First-principles data

Within PBEsol+D3+SOC, CBrN (I4mm) is found to have a calculated E_gap of 4.90 eV.
GaPt2Ca2 (Immm) was studied in HISS+SOC, where its calculated E_gap equals 0.00 eV.
Within HISS, Sc5Cu4Al (P4/mmm) (+4.5% uniaxial strain along [100]) is found to have a calculated E_gap of 0.00 eV.
Within HSE06 hybrid DFT, HgCdZn3SeTe4 (Pm) (-1.5% uniaxial strain along [010]) is found to have a calculated E_gap of 0.76 eV.